With r2SCAN with HSE06 band edges, we obtain for a film of IrOs on a-ZrO2 (remark: a learned potential made the glass; doubtful) a hole injection barrier of 3.25 eV.
Calculations on TiW on amorphous SiO2 with r2SCAN with HSE06 band edges (remark: a learned potential made the glass; doubtful) yield a hole injection barrier of 5.502 eV.
With r2SCAN with hybrid band edges, we obtain for amorphous Ga2Ge2O7 on 4H-SiC (remark: a learned potential made the glass) a hole barrier height of 3.18 eV.
With r2SCAN with HSE06 band edges, we obtain for a film of crystalline Lu on a-ZrO2, with 2 interfacial O atoms per nm² (remark: a learned potential made the glass; doubtful) a hole injection barrier of 4.377 eV.
With r2SCAN with hybrid band edges, we obtain for amorphous Si0.9Zn0.1O1.9 on GaN (remark: a learned potential made the glass) a hole barrier height of 2.558 eV.
With r2SCAN with hybrid band edges, we obtain for the a-ErYO3/GaN heterojunction (remark: a learned potential made the glass; 4f levels left out) a hole barrier height of 1.02 eV.
With r2SCAN with hybrid band edges, we obtain for the a-Sn0.6Si0.4O2/GaN heterojunction (remark: a learned potential made the glass) a hole barrier height of 1.833 eV.
With r2SCAN with HSE06 band edges, we obtain for a film of Ir3Pb on a-Al2O3 (remark: a learned potential made the glass; doubtful) a hole injection barrier of 3.911 eV.